Q: What does r²SCAN give for Au on In's site in bixbyite In2O3 [Ia-3] (S6-symmetric In site, neutral)?
A: The Au displacement from the ideal lattice site is 0.00 angstrom.